Calculated properties

When a Cu_{Mn} center in Sr₂MnTe₂F₂ (P4̄m2) (sublattice concentration 1/4) is calculated with r²SCAN, the substitution energy is 1.6 eV.
We ran OFR2 on Ti substituting for Nb (site 2 of 2) in NbIr (Pmma) (1 in 12) (remark: doubtful: it includes the strain energy of another functional's geometry) and found that its substitution energy is -0.4 eV.
We ran optB88-vdW on a vanadium-for-Hf substitution in Hf₂CSn (R3̄m) (sublattice concentration 1/14) (remark: doubtful: it includes the strain energy of another functional's geometry) and found that its substitution energy is 1.2 eV.
When a Co_{Cu} center in AuCu₃ (P6₃/mmc) (sublattice concentration 1/18) is calculated with PET-OMat-S (machine-learned potential), the substitution energy is 0.8 eV.
We ran PBEsol on a Co_{Ta} center in alpha-elemental tantalum (sublattice concentration 1/32) (remark: doubtful) and found that its substitution energy is 0.0 eV.
When La substituting for Eu in CsEuF3 (Pm-3m) (1 in 8) is calculated with PET-OMat-S (machine-learned potential), the substitution energy is 1.0 eV.
When an O_{N} center in YTaN₂ (R3̄m) (sublattice concentration 1/14) is calculated with r²SCAN, the substitution energy is -1.5 eV.
We ran PET-OMAD-S+D3(BJ) (machine-learned potential) on a Ga_{Sb} center in tellurantimony (diantimony tritelluride) (sublattice concentration 1/14) and found that its substitution energy is -0.1 eV.
We ran SevenNet-l3i5 (machine-learned potential) on a Hg_{Ag} center in Cr₂AgS₄ (I4₁/amd) (sublattice concentration 1/4) and found that its substitution energy is -0.1 eV.
When a Sn_{Si} center in ScCu₂Si (Cmcm) (sublattice concentration 1/8) is calculated with PBEsol, the substitution energy is 0.9 eV.
When La substituting for Ta in 2H-TaS2 (P63/mmc) (1 in 8) is calculated with r2SCAN+D3(BJ), the substitution energy is 0.9 eV.
We ran vdW-DF3-opt1 on a Ta_{Pt} center (11-fold site) in diplatinum silicide (P31m) (sublattice concentration 1/18) (remark: doubtful: it includes the strain energy of another functional's geometry) and found that its substitution energy is 0.4 eV.
When a Sn_{Al} center (site 1 of 4) in GaAl₂AsSb₂ (P3m1) (sublattice concentration 1/16) is calculated with PBEsol, the substitution energy is 0.9 eV.
When a Lu_{Ir} center in IrGe₄ (P3₁21) (sublattice concentration 1/6) is calculated with PBEsol, the substitution energy is 1.9 eV.
We ran PET-OMAD-S (machine-learned potential) on In substituting for Ca (site 1 of 2) in Ca2ZnTeO6 (R3) (1 in 6) and found that its substitution energy is 3.7 eV.
When a Nb_{In} center in chalcopyrite AISe (sublattice concentration 1/8) is calculated with r2SCAN+rVV10, the substitution energy is 0.9 eV.
We ran HSE06 on a Ba_{Sr} center in Sr₂Ca₃LaTe₆ (C2/m) (sublattice concentration 1/6) and found that its substitution energy is 0.0 eV.
We ran PET-MAD-S 1.6 (machine-learned potential) on a Si_{Al} center in V₇Al (R3̄m) (sublattice concentration 1/4) and found that its substitution energy is -0.7 eV.
We ran SevenNet-l3i5 (machine-learned potential) on a Co_{Zn} center in Hf₄ZnN₃ (P6₃/mmc) (sublattice concentration 1/6) and found that its substitution energy is 0.6 eV.
We ran r2SCAN+D3(BJ)-ATM on a Cd_{Al} center in InAlPAs (I2₁2₁2₁) (sublattice concentration 1/8) and found that its substitution energy is 1.8 eV.
We ran optB88-vdW on In substituting for Zn in SrPtZn (P-6m2) (1 in 8) (remark: doubtful: it includes the strain energy of another functional's geometry) and found that its substitution energy is 0.3 eV.
We ran PBEsol on a S_{P} center in Pd₂SnP (Pnma) (sublattice concentration 1/8) and found that its substitution energy is 0.4 eV.
When Zr substituting for Cu in delafossite CuAlO2 (R-3m) (1 in 16) is calculated with MACE-MPA-0 (machine-learned potential), the substitution energy is -1.0 eV.
We ran BEEF-vdW on a Ba_{La} center (13-fold site) in Mg₃La₄Y (P4/mmm) (sublattice concentration 1/16) (remark: doubtful: it includes the strain energy of another functional's geometry) and found that its substitution energy is 0.5 eV.
When an In_{Ag} center in Ni₃AgCu₄ (Pmm2) (sublattice concentration 1/4) is calculated with MACE-MPA-0 (machine-learned potential), the substitution energy is -0.5 eV.
When B substituting for N (next to 5 Sc and 1 Ti) in Sc2TiN3 (I4/mmm) (1 in 15) is calculated with PBEsol, the substitution energy is 4.7 eV.
We ran r²SCAN on a Be_{Zn} center in chalcopyrite zinc tin diarsenide (I4̄2d) (sublattice concentration 1/8) and found that its substitution energy is 0.1 eV.
We ran MACE-MPA-0 (machine-learned potential) on Cu substituting for Ag (site 2 of 2) in AgAl5 (P3m1) (1 in 8) and found that its substitution energy is -0.1 eV.
When Pt substituting for Pd (site 1 of 4) in NbPd9Ag2 (P4/mmm) (1 in 18) is calculated with r2SCAN+SOC (remark: doubtful: it includes the strain energy of another functional's geometry), the substitution energy is -0.4 eV.
When Li substituting for Zn in B2 YZn (Pm-3m) (1 in 16) is calculated with SevenNet-l3i5 (machine-learned potential), the substitution energy is 0.8 eV.
When a Sb_{Te} center (next to 1 Be) in BeCd₄Te₅ (Cm) (sublattice concentration 1/15) is calculated with MACE-MPA-0 (machine-learned potential), the substitution energy is 1.2 eV.
When a Sc_{In} center in La₆In₂CO (Fm3̄m) (sublattice concentration 1/8) is calculated with MACE-MPA-0 (machine-learned potential), the substitution energy is 2.3 eV.